DFT results

| Formula | Case | Functional | Remark | Defect-induced initial-state ΔE_B(C 1s) for one atom at a distance of 0.4 Å from the defect center [eV] | Defect-induced initial-state ΔE_B(O 1s) for one atom at a distance of 1.4 Å from the defect center [eV] | Defect-induced initial-state ΔE_B(C 1s) for one atom at a distance of 1.6 Å from the defect center [eV] | Defect-induced initial-state ΔE_B(C 1s) for one atom at a distance of 1.8 Å from the defect center [eV] | Defect-induced initial-state ΔE_B(O 1s) for one atom at a distance of 2.4 Å from the defect center [eV] | Defect-induced initial-state ΔE_B(Si 2p) for one atom at a distance of 2.8 Å from the defect center [eV] |
|---|---|---|---|---|---|---|---|---|---|
| SiO₂ on (112̄0) 4H-SiC | Si vacancy (charge +1; spin moment 1 μB; 0.7 Å into the 4H-SiC from the interface; nearest its centre are C at 0.4 Å, O at 1.4 Å and C at 1.6 Å) in a stack | PBEsol on HSE06 geometries | atoms' shifts narrowly missed their lab check; one small model of the interface; includes a wider rearrangement of the stack; atoms move off their sites | 1.79 | 1.02 | 1.23 | 1.07 | 0.27 | 0.47 |